DFT results

| formula | symmetry | system | theory | remark | result |
|---|---|---|---|---|---|
| ZrPdAs | P31m | neutral As interstitial, 27-atom cell, from the pure elements | HSE | doubtful: it includes the strain energy of another functional's geometry | ΔEf 2.87 eV |
| (0 0 1) Mg2PdSn2 surface | I41/amd, tetragonal | 9.8 Å film | mBEEF | doubtful: it includes the strain energy of another functional's geometry | surface energy per unit area 0.83 J/m^2 |
| V3Cr5 | Im-3m | - | MACE-MPA-0 (machine-learned potential) | - | cell volume per atom 12.3 Å³ per atom |
| La6PtMg2 | P-62m, hexagonal | - | r²SCAN | doubtful: it includes the strain energy of another functional's geometry | ΔEf -0.32 eV/atom |
| Fe3Pd2Ni2 | P-1, triclinic | - | GGA-PBEsol | - | a-axis lattice constant 3.550 Å; length of lattice vector b 4.510 Å; lattice constant c 5.836 Å; density 9.718 g/cm^3; average nearest-neighbour interatomic distance 2.513 Å; average bond length from Pd to its 12 closest atoms 2.589 Å |
| LaOH | R-3m | (11-20) surface, 6.0 Å film | GGA-PBEsol | - | E_vac − E_VBM 3.71 eV |
| Bi2Sb2Se3Te3 | - | neutral Sb_Te center (3-fold site) in a sheet, 20-atom cell | GGA-PBEsol | doubtful | net spin magnetic moment per cell 0.291 μ_B; highest spin moment of any atom 0.040 μ_B |
| (11-20) SrAl2 surface | P6/mmm, hexagonal | 6.9 Å film | DFT-LDA | doubtful: it includes the strain energy of another functional's geometry | surface energy per unit area 1.10 J/m^2 |